formula, symmetry, experiment, method, result
LaRuIn5, P4/mmm, -, DFT-r2SCAN, La-5d N(EF) per eV per La atom 0.41; La-4f N(EF) per eV per La atom 0.084; Ru-4d N(EF) per eV per Ru atom 0.74; In-5s N(EF) per eV per In atom 0.028; In-5p N(EF) per eV per In atom 0.22
Pd3CaO4, Pm-3n, -, DFT-r2SCAN, compression modulus 184 GPa
Ti3Mn5CaSr7O24, Cm, -, r2SCAN+U, hole effective mass along b 1.1 m_0; a-axis hole effective mass 1.1 m_0; hole mass parallel to the c-axis 26 m_0
Cs2PbTe2O6, R-3m, -, DFT-r2SCAN, energy separation between the two highest valence bands 0.72 eV
WMnLaSrO6, I-4, -, r2SCAN+U, me* in the ab plane 2.9 m_0; me* along c 2.9 m_0
Ag5Au6, C2/m, -, DFT-r2SCAN, mean atoms-in-molecules (AIM) basin volume for Ag 16.2 Å3; mean atoms-in-molecules (AIM) basin volume for Au 19.6 Å3
PbMo3B4O12, C2, -, r2SCAN+U, Vzz(Pb) -13.9 ×10²¹ V/m²; η of the EFG at Pb 1
In5RuCa, P4/mmm, -, DFT-r2SCAN, Ca-3d N(EF) per eV per Ca atom 0.40; Ru-4d N(EF) per eV per Ru atom 0.96; In-5s N(EF) per eV per In atom 0.065; In-5p N(EF) per eV per In atom 0.28
AgTiZr2, P4/mmm, -, DFT-r2SCAN, compression modulus 107 GPa
PtPd4Ni, C2/m, -, DFT-r2SCAN, ħω_p 5.71 eV; rms electron group velocity at EF 4.13 ×10⁵ m/s; λ × ρ0 7.99 ×10⁻¹⁶ Ω m²; lowest Drude plasma frequency 4.86 eV; ħω_p (max) 6.52 eV; ρλ along the most favorable axis 6.10 ×10⁻¹⁶ Ω m²
SnHgK2O4, C2, -, r2SCAN + spin-orbit coupling, VB spin splitting 8 meV; CB spin splitting 0.00 meV
ZnN4H8Cl2, C2/m, -, r2SCAN+rVV10 shifted to the HSE06 gap, "E_onset (direct absorption, α = 1/μm) 6.78 eV; calculated offset of the absorption onset above the band gap 0.40 eV; E_onset (direct absorption, α = 10/μm) 7.22 eV; linear absorption coefficient (direct transitions, 589 nm) 0.00 per μm; ideal solar conversion efficiency of a 0.5 micron thick PV cell without phonon-assisted absorption 0.0 %"
SnRbICl2, P2_1/m, -, DFT-HSE06, calculated band-gap energy 2.72 eV
SnPd2BaS4, I-42m, -, DFT-r2SCAN, Ba-5d N(EF) per eV per Ba atom 0.041; Pd-4d N(EF) per eV per Pd atom 0.36; Sn-5s N(EF) per eV per Sn atom 0.065; Sn-5p N(EF) per eV per Sn atom 0.068; S-3p N(EF) per eV per S atom 0.15
Fe4CoZnO8, R3m, "Co0.5Zn0.5Fe2O4 (alloy, Fd-3m): Young's modulus = 164 GPa (polycrystal, sintered, measured density 5.19 g/cm3)", r2SCAN+U, G-modulus 70.0 GPa; Young's modulus of elasticity 187 GPa; ν 0.33; calculated density 5.27 g/cm³; modulus of hydrostatic compression 186 GPa; universal elastic anisotropy index 0.47
Y8Ge3Te4S, R-3m, -, r2SCAN+rVV10, real relative permittivity (n² − k²) at 633 nm 6.6; imaginary part of the relative permittivity at 633 nm 11
lanthanum tritelluride, Cmcm, -, r2SCAN+rVV10, stiffness coefficient c44 14.3 GPa; stiffness coefficient c55 51.6 GPa; stiffness coefficient c66 14.1 GPa
HfNb2Re3, P4/mmm, -, DFT-r2SCAN, Hf-5d N(EF) per eV per Hf atom 0.21; Nb-4d N(EF) per eV per Nb atom 0.21; Re-5d N(EF) per eV per Re atom 0.86
SnIrS, P21/c, -, DFT-r2SCAN, minimum Ir–S interatomic distance 2.43 Å; minimum Sn–Ir interatomic distance 2.56 Å
MgRu5Si4, P4/mmm, -, DFT-r2SCAN, λ_dip (reflectance) 590 nm; reflectivity at the bottom of the spectral dip 36 %
InMnCaCl5, C2/c, -, r2SCAN+U+rVV10, atomic volume 29.0 Å3/atom
NiV7, I4/mmm, -, DFT-r2SCAN, ħω_p 3.74 eV; rms electron group velocity at EF 2.92 ×10⁵ m/s; λ × ρ0 11.3 ×10⁻¹⁶ Ω m²; lowest Drude plasma frequency 3.21 eV; ħω_p (max) 3.98 eV; ρλ along the most favorable axis 9.99 ×10⁻¹⁶ Ω m²
AlCo2Lu2, Immm, -, DFT-r2SCAN, calculated band-gap energy 0.00 eV
Tl2Zr6H, Fm-3m, -, DFT-r2SCAN, average QTAIM charge of Zr 0.70 e; average QTAIM charge of Tl -1.68 e; average QTAIM charge of H -0.81 e